LaNiBN (space group P4/nmm) was studied in r2SCAN, where its L* value equals 66, its CIELAB a* equals -1, its CIELAB b* equals -4 and its C* equals 4.

Within r²SCAN+rVV10, Ta2PdSe2S4 (space group C2/m) is found to have a mean Bader basin volume V_Bader of Pd of 17.9 Å³, a mean Bader basin volume V_Bader of Ta of 12.1 Å³, a mean Bader basin volume V_Bader of Se of 25.2 Å³ and a mean Bader basin volume V_Bader of S of 23.5 Å³.

Within HSE06, Na3VSi4O11·H2O (space group P-1) is found to have a maximum absolute site-projected moment within V spheres of 1.55 Bohr magnetons.

Within r2SCAN, Ag3RuF6 (space group P2_1/c) is found to have a hole effective mass at 11° from the normal to the bc plane of 15 m₀, an effective mass of holes in the b direction of 36 m₀ and a hole effective mass at 11° from the c axis of 43 m₀.

Within r2SCAN, Hf2AgZn16 (space group R3m) is found to have a R at λ = 450 nm of 56 %, a R at λ = 550 nm of 55 %, a R at λ = 633 nm of 55 % and a R at λ = 650 nm of 55 %.

Within r2SCAN, Y3Mg3CuGa2 (space group P-62m) is found to have a hyperbolic bandwidth of 0.00 eV and an absorptive part ε2 of the interband dielectric function averaged from 800 to 2500 nm of 34.

Within r²SCAN+rVV10, TlMgInBr6 (space group P312) is found to have an electron DOS effective mass of 1.6 m₀, an effective conduction band density of states (300 K) of 5.1e+19 cm⁻³, an energy offset of the second conduction band from the first of 1.78 eV, a hole mass of 0.85 m₀, a mdh* of 1.4 m₀ and a valence-band effective DOS at 300 K of 4.3e+19 cm⁻³.

Within r2SCAN, Ca2Au3Ga2 (space group C2/m) is found to have a R at λ = 450 nm of 60 %, a R at λ = 550 nm of 63 %, a R at λ = 633 nm of 64 % and a R at λ = 650 nm of 64 %.

Sr2MnAs2 (space group Cmc21) was studied in r²SCAN+rVV10, where its mean Bader charge on strontium atoms equals 1.40 e, its mean Bader charge on manganese atoms equals 0.74 e and its mean Bader charge on arsenic atoms equals -1.77 e.

Mg3Fe2O5 (space group P-1) was studied in r²SCAN+U, where its electric field gradient Vzz at Fe equals 18.1 ×10²¹ V/m² and its Fe quadrupolar asymmetry parameter ηQ equals 0.24.

Within r2SCAN, HfNi7P2 (space group I4/mmm) is found to have an unscreened plasma energy of the conduction electrons of 3.64 eV, a minimum unscreened plasma energy over polarizations of 2.50 eV, a ħω of the lowest plasmon of 8.41 eV, a −ε1/ε2 at 633 nm of 0.14, an αs (opaque sample) of 43 % and a luminous transmittance of a 10 nm thick film of 21 %.

La3SnO (space group C2/m) was studied in r²SCAN+rVV10, where its electric field gradient Vzz at Sn equals -8.03 ×10²¹ V/m², its Sn quadrupolar asymmetry parameter ηQ equals 0.18, its electric field gradient Vzz at O equals -1.62 ×10²¹ V/m², its O quadrupolar asymmetry parameter ηQ equals 0.99, its O quadrupolar coupling magnitude equals 1.00 MHz and its highest nuclear quadrupole resonance frequency of oxygen equals 0.265 MHz.